According to r2SCAN meta-GGA, Ti4InC3 (P63/mmc) has a color coordinate L* of 76, a redness (a*) of 1, a CIELAB yellow-blue coordinate b* of 5 and a chroma C* of 5.

According to HSE06 hybrid DFT, K4NaCuAs2 (P63/mmc) has a computed bandgap of 0.89 eV.